HSE06 run on interstitial H near the interface of amorphous Al2O3 on amorphous InGaZn4O7, 4.5 Å into the amorphous Al2O3 from interface 1, bonded to 1 O at charge +1, bonded to 2 Al at charge -1 (remark: one site in one model; this method missed its lab check) finished: U_eff (q = 0) = -3.75 eV
rev-vdW-DF2 on r2SCAN+rVV10 geometries run on single Ru atom on unsupported pristine trigonal-prismatic (1H) monolayer WSe2 at 4% equibiaxial tensile strain (remark: the same calculation in r2SCAN+rVV10 missed its lab check) finished: binding energy at the global-minimum site with respect to the free atom, positive if bound = 3.65 eV, E_TS − E_free atom for penetration through the sheet = -2.48 eV
r²SCAN run on H_i in a-In-Ga-Zn-O (In:Ga:Zn = 5:1:3), +1 charge state, OH with O bonded to Zn (2.01 Å) and In×2 (2.17/2.30 Å), d(H···O) = 1.57 Å to the next O (remark: a learned potential made the glass; this method's wavenumbers just missed their lab check) finished: ω(O-H), harmonic stretch = 2973 1/cm, R_O-H = 1.002 Å, net Bader charge of H = 0.61 e
r2SCAN+rVV10 run on clean Si(001)-2×1, band of the Si-C stretch of CH3 bonded to Si (mixed with the wag of SiH2 bonded to C and Ge; one mode per cell) at the reacting site after the step SiH3CH3(g) → SiH2CH3* + H* (at the two atoms of one dimer (bare Si and bare Ge)), 2.4 nm² cell (remark: the product may have lower forms) finished: harmonic vibrational frequency = 709 1/cm, vibrational wavenumber in the harmonic approximation with hydrogen exchanged for deuterium = 631 1/cm
HSE06 on r2SCAN geometries run on InGaZnO4 with an amorphous structure, Ga atom (bonded to 4 O at 1.78 to 1.94 Å), pristine, quenched model 1 (remark: such values missed their lab check; a learned potential made the glass) finished: gallium-71 quadrupolar coupling C_Q = 25.6 MHz
RPBE on rescaled r2SCAN geometries run on molybdenum phosphide (P-6m2), (0001) cleavage, isostructural with WC, separated along a stepped surface, in-plane cell edges 3.24 and 5.60 Å (remark: not checked against measurements) finished: ideal work of separation to form two relaxed surfaces in the most favorable configuration found with r2SCAN = 4.32 J m⁻²
DD-PBE0 on HSE06 geometries run on 4H-SiC (P63mc), interstitial Ti, 4H polytype, charge 0, spin 1, about Cs symmetry, nucleus: Si with 4 C at 1.86 to 1.98 Å and 1 Ti at 2.45 Å, 2.45 Å from the atom with the most spin, mean of 2 alike (remark: the ground state is unsure; the isotropic part lacks core polarization) finished: A_iso(²⁹Si) = 11.1 MHz, ²⁹Si anisotropic hyperfine parameter b (with A∥ = a + 2b) = 0.82 MHz
r²SCAN run on titanium diboride (P6/mmm), H interstitial defect, lowest-energy site, H coordinated by 1 B and 3 Ti finished: lowest of the three local vibrational mode energies of H (host atoms fixed) = 117 meV, H vibrational energy ħω (middle of three modes, frozen host lattice) = 191 meV, energy of the highest of the three local vibrational modes of H in a frozen host lattice = 191 meV
r2SCAN+rVV10 run on antipolar Pbca Hf0.5Zr0.5O2 (211) slab in vacuum (4 cation layers), indices defined for lattice constants 10.0, 5.2, 5.1 Å, hafnium and zirconium occupying alternate planes, nothing adsorbed (remark: not checked against measurements) finished: avg. O bond length (O CN = 2, higher-E_vac side) = 1.99 Å, average net Bader charge of O with 2 cation neighbors at the face with the higher E_vac = -1.25 e, avg. O bond length (O CN = 3, higher-E_vac side) = 2.16 Å, average net Bader charge of O with 3 cation neighbors at the face with the higher E_vac = -1.34 e, avg. O bond length (O CN = 4, higher-E_vac side) = 2.18 Å, average net Bader charge of O with 4 cation neighbors at the face with the higher E_vac = -1.34 e
optB88-vdW//rev-vdW-DF2 run on CH2C(O)CHC(CH2)O* + O* → CH2C(O)CHC(CH)O* + OH* step on the (111) surface of Mo (remark: the same calculation in rev-vdW-DF2 missed its lab check) finished: E_a relative to separately adsorbed reactants = 1.42 eV
r2SCAN+rVV10 run on α-cristobalite SiO2(101) with 4.9 single silanols per nm², surface O atom (bonded to H and Si, and to Zr of the adsorbate; level with the adsorbate-free surface's top heavy atom) beside reacted Zr(NMe2)4 (turned into C8H26N4Zr (with H2 from the slab, on O)), coverage 0.61 per nm² (remark: other products may be lower) finished: length of the O–H bond = 0.96 Å, length of the O–Si bond = 1.66 Å, d(O–Zr_ads) = 2.56 Å
r2SCAN+rVV10 run on single Cs atom on freestanding graphene with a H-terminated four-atom hole (one C and its three neighbours), one H on each of 6 rim atoms (remark: this method missed its lab check) finished: binding energy at the global-minimum site with respect to the free atom, positive if bound = 2.23 eV, E_TS − E_free atom for penetration through the sheet = 1.01 eV, ΔE at the most stable site vs. bulk Cs = -1.45 eV, energy relative to bulk Cs at the transition state for passing through = 1.79 eV, energy at the global minimum site vs. adatom on the pristine sheet = -0.48 eV, energy at the top of the pass-through path measured from the adatom state on the pristine monolayer = 2.76 eV
transition-state theory on rev-vdW-DF2//r2SCAN+rVV10 (no better than guessing on published processes) run on W(110) (clean) vs. a-SiO2 (4.1 OH nm⁻²), initial uptake of Hf(NO3)4 after the inhibitor acetic acid (100 Pa; a layer with a one-molecule gap in each cell wherever it stays), gas-phase precursor at a pressure of 10 Pa (remark: this method missed its lab check on sticking probabilities; first steps on ideal surfaces, not a film's selectivity; one patch of a glass that a learned potential made; the slab has a lower form; this approach missed its lab check on selectivity; uptake on W(110) is rough) finished: log10(R_W(110)/R_SiO2) for uptake at 150 °C = 2.2
r2SCAN ΔSCF on r2SCAN+rVV10 geometries run on amorphous Al2O3 surface with OH at an areal density of 7.2 nm⁻², N atom (bonded to 2 H and C, and to Al of the surface) of intact adsorbed BuNH2, surface coverage 0.90 nm⁻² (remark: one small patch, and a learned potential made the glass; the surface is metastable, as it has a lower form) finished: E_B(N 1s) (adsorbate-free surface E_vac = 0, calibrated to one experimental line) = 406.02 eV
ωB97M-V/SMD//B3LYP-D4 with no outer waters run on aqueous conversion of [W(OH)3(H2O)3]⁺ (distorted octahedral, triplet) to [W(OH)3(H2O)2]⁺ (trigonal bipyramidal, triplet), balanced with H2O(l) (remark: not checked against measurements) finished: standard Gibbs free energy change at 25 °C = 7.1 kJ/mol
r2SCAN+rVV10 run on polar o-phase (Pca21) Hf0.5Zr0.5O2 (001) film with 6 layers of metal ions and vacuum on both sides, polar axis c, Hf and Zr in alternate planes, 1×2 cell, with 2 × (OH⁻ added on the positive face and H⁺ added on the negative face), doped with 1 Ti for Hf per 53 Å² cell, dopants in the outermost cation layer at the polarization's negative face (remark: not checked against measurements) finished: mean effective coordination number (ECoN) of Ti = 4.3, mean titanium bond length ⟨d⟩ = 1.884 Å, average Bader charge of Ti = 2.23 e, mean bond-vector change far from the dopant atoms = 0.01 Å
r²SCAN run on amorphous In2O3, O atom (bonded to 4 In; 2.78 Å from the defect) at interstitial H (charge +1; as a hydroxyl; nearest metals In at 2.5 Å, In at 2.6 Å, In at 2.7 Å, In at 2.7 Å and In at 2.7 Å) (remark: not checked against measurements; a learned potential made the glass; without the cell's charged background, about 0.2 eV higher per unit of positive charge; with the core hole its sign may differ) finished: O 1s XPS binding energy shift (initial-state approximation) referenced to the mean of all O sites in the defect-free film = 0.21 eV, initial-state ΔBE(O 1s) vs. the same atom without the defect = -0.19 eV
r2SCAN+rVV10 run on TiN(111) + 1 ML O (next-layer N sites) + 1/3 ML H (on O), reaction Mo(MeCp)(CO)2(NO) → Mo(MeCp)(CO)(NO)* + CO (Mo(MeCp)(CO)2(NO) = dicarbonyl(methylcyclopentadienyl)(nitrosyl)molybdenum), surface cell area 0.93 nm² (remark: not checked against measurements) finished: reaction energy with the products still adsorbed, referenced to the separated reactants = 0.32 eV, net reaction energy with reactants and products at infinite separation = 0.60 eV, net reaction energy with reactants and products at infinite separation and the surface annealed = 0.49 eV, by-product desorption energy = 0.28 eV
r²SCAN run on N dopant at the O site of amorphous In-Ga-O with cation ratio In:Ga = 1:1, O site originally coordinated by two Ga at 1.98 and 2.04 Å and two In at 2.16 and 2.54 Å (remark: a learned potential made the glass; not checked against measurements, and a related check on crystals missed; one site in one model) finished: incorporation energy of ½N2 into the O vacancy (initial charge 0, final charge -1, Fermi energy at the CBM, negative if exothermic) = -0.38 eV, incorporation energy of ½N2 into the O vacancy (initial charge +2, final charge -1, Fermi energy at the CBM, negative if exothermic) = -0.27 eV
DD-PBE0 run on nitrogen incorporated in place of oxygen in an amorphous oxide of In, Ga and Zn in the atomic ratio 1:1:4, O site with Zn nearest neighbors at 1.94, 1.99, 2.01 and 2.02 Å before doping, E_C − E_F = 0, energies referred to ½N2 and ½O2 (remark: a learned potential made the glass; not checked against measurements, and a related check on crystals missed; a single hole may be bound too weakly; one site in one model; may include the glass's own relaxation) finished: E_f (q = 0) = 4.56 eV
rev-vdW-DF2//r2SCAN+rVV10 run on pristine (101) facet of anatase TiO2, etch step *Ti + *OH + HF(g) → *Ti-F + H2O(g) (HF turning OH into H2O; once the site has reacted with 1 HF), 1.16 nm² supercell (remark: not checked against measurements; other bonds change too) finished: most favorable ΔE_r among the sites examined, with reactants and products both at infinite separation = -0.26 eV
rev-vdW-DF2 run on elementary step IrO(CH2CHCHCH2)* + * → Ir(CH2CHCHCH2)* + O* on Ir(111) (remark: this method puts whole depositions too far uphill) finished: reaction energy with each species adsorbed separately = 0.01 eV
CCSD(T)//ωB97X-D3(BJ) run on gas-phase ion-pair formation e⁻ + AlCl2(OEt) → AlCl(OEt)⁺ + Cl⁻ + e⁻ (remark: not checked against measurements) finished: thermochemical reaction threshold ΔE(0 K) = 8.74 eV
rev-vdW-DF2 run on reaction RuCp2* → Ru(Cp)* + (Cp)* on Ru(0001) precovered with 1.3 (Cp) per nm², supercell area of 1.59 nm² (remark: this method missed its lab check on clean surfaces' barriers; DFT didn't follow the whole path) finished: forward barrier E_a,fwd, referenced to the adsorbed reactant = 1.30 eV, E_a,app (from the gas-phase reactant) = 0.59 eV